Density: theory against experiment

holmium iron garnet (Ho3Fe5O12): calculated: r2SCAN+U 6.82 g/cm³ | lab: 6.76 g/cm³ (garnet); 6.77 g/cm³ (garnet, X-ray density)
NaPO3 (P21/c): calculated: DFT-r2SCAN 2.81 g/cm³ | lab: 2.5 g/cm³ (Kurrol's salt, monoclinic, single crystal, pycnometry or flotation); 2.54 g/cm³ (Kurrol's salt, monoclinic, single crystal, pycnometry or flotation)
BN (F-43m): calculated: DFT-HSE06 3.54 g/cm³; DFT-PBE 3.461 g/cm³; DFT (LDA) 3.579 g/cm³; DFT-r2SCAN 3.5 g/cm³; DFT-PBEsol 3.511 g/cm³ | lab: 3400 kg/m³, or 3.4 g/cm³ (cubic)
fergusonite LaNbO4 (C2/c): calculated: DFT-PBEsol 6.03 g/cm³; DFT-r2SCAN 5.85 g/cm³; PBE0 5.88 g/cm³; r2SCANh 5.89 g/cm³; DFT-HSE06 5.872 g/cm³ | lab: 5.906 g/cm³ (monoclinic, powder, X-ray density, XRD unit cell)